Computed values

amorphous As8Te84Se8 by r2SCAN+rVV10 (remark: a learned potential made the glass) => density 5.611 g/cm³, modulus of elasticity 19.423 GPa, mean coordination number 2.287, average bond length 2.785 Å, formation energy 0.115 eV/atom
a-Ta₀.₆Nb₀.₃₃Zr₀.₀₇O₂.₄₆₅ by r2SCAN+rVV10 (remark: a learned potential made the glass) => optical relative permittivity ε_opt 4.40, static dielectric constant (electronic + ionic) 20.6